{"compound": "B19 TiPd (1 0 0)", "space_group": "Pmma", "system": "film thickness 9.1 Å", "method": "HSE", "remark": "doubtful: it includes the strain energy of another functional's geometry", "specific surface energy [J/m^2]": 1.85}
{"compound": "SrPtZn (0 1 0)", "space_group": "Pnma", "system": "film thickness 6.7 Å", "method": "HSE", "remark": "doubtful: it includes the strain energy of another functional's geometry", "specific surface energy [J/m^2]": 0.84}